Simulation summary

* Ba2La3Ti3NbO15 (space group P3c1): DFT (r2SCAN) energy of formation -3.5 eV per atom
* ordered In0.25Al0.75N (space group Cm, no. 8): DFT (r2SCAN) energy of formation -1.2 eV per atom
* O64SbSr24V15 (space group R3m, no. 160): DFT (r2SCAN) energy of formation -3.1 eV per atom
* BTi6 (space group P-31c, no. 163), without spin polarization: DFT (r2SCAN) energy of formation 0.0 eV per atom
* Y2Sc3Pd4Si6 (space group Immm): DFT (r2SCAN) energy of formation -1.0 eV per atom
* GaGe3Sr3 (space group C2/m, no. 12): DFT (r2SCAN) energy of formation -0.6 eV per atom
* Ca3HgPd3 (space group Cmcm, no. 63): DFT (r2SCAN) energy of formation -0.7 eV per atom
* CCr6N2 (space group P-31m, no. 162): DFT (r2SCAN) energy of formation -0.3 eV per atom
* Al2Te3 (space group Cc, no. 9): DFT (r2SCAN) energy of formation -0.6 eV per atom [experimental value: Al2Te3 (phase not stated): formation enthalpy = -78 kcal/mol, or -0.676 eV/atom (298 K, combustion microbomb calorimetry)]
* B32In15Ir32P (space group C2/m, no. 12): DFT (r2SCAN) energy of formation -0.2 eV per atom
* BPt32 (space group Pm-3m, no. 221), without spin polarization: DFT (r2SCAN) energy of formation 0.0 eV per atom
* BGa7Se20 (space group Cm, no. 8): rev-vdW-DF2 energy of formation -0.3 eV per atom
* AlAsO3 (space group R-3, no. 148): HSE06+D3 energy of formation -2.2 eV per atom
* zincblende SeZn: r2SCAN+rVV10 energy of formation -0.8 eV per atom [experimental value: formation enthalpy = -164.54 kJ/mol (298 K)]
* Zr2SiAsTe2 (space group P-4m2): DFT (r2SCAN) energy of formation -1.0 eV per atom
* Ag8B8MgO32Zn15 (space group I-4, no. 82): r2SCANh energy of formation -1.7 eV per atom
* CdSb2Se4 (space group C2/m, no. 12): DFT (r2SCAN) energy of formation -0.4 eV per atom
* CrO4Sr2 (space group I4/mmm, no. 139): r2SCAN+U energy of formation -2.8 eV per atom
* Sc6Ga2O (space group P-3m1): r2SCAN+rVV10 energy of formation -1.1 eV per atom
* In3MnRh4 (space group P4/mmm, no. 123): r2SCAN+rVV10 energy of formation -0.5 eV per atom
* AgCu7In8S16 (space group I-4): hybrid DFT (HSE06) energy of formation -0.6 eV per atom
* Be8Cd15O24Sr (space group P1, no. 1): r2SCANh energy of formation -1.8 eV per atom
* BHf5Sn3 (space group P63/mcm, no. 193): DFT (r2SCAN) energy of formation -0.6 eV per atom
* GeLa2Ni4Sb3 (space group P-4m2, no. 115): DFT (r2SCAN) energy of formation -0.7 eV per atom
* BiCaRh (space group Pnma, no. 62): DFT (r2SCAN) energy of formation -0.6 eV per atom
* FeMoTa4 (space group Cmmm, no. 65): DFT (r2SCAN) energy of formation -0.1 eV per atom
* wurtzite-kesterite Cu2S4SiZn: r2SCAN+rVV10 energy of formation -0.7 eV per atom
* SbTe5 (space group P2/m, no. 10): r2SCAN+rVV10 energy of formation 0.0 eV per atom
* Bi4CdGa4S (space group R3m, no. 160): DFT (r2SCAN) energy of formation -0.2 eV per atom
* Ga3Sb3Sc10 (space group P-62m, no. 189): DFT (r2SCAN) energy of formation -0.8 eV per atom
* Co4Ni3 (space group R-3m, no. 166): DFT (r2SCAN) energy of formation 0.0 eV per atom
* Au5La2Sn3 (space group P-4m2, no. 115): DFT (r2SCAN) energy of formation -0.6 eV per atom